crystal & theory & remark & density [g/cm³] \\
\hline
a-Ge₀.₁₂As₀.₀₇S₀.₈₁ & r2SCAN+rVV10 & a learned potential made the glass & 2.44 \\
a-In₀.₁₅As₀.₂₇S₀.₅₈ & r2SCAN+rVV10 & a learned potential made the glass & 3.68 \\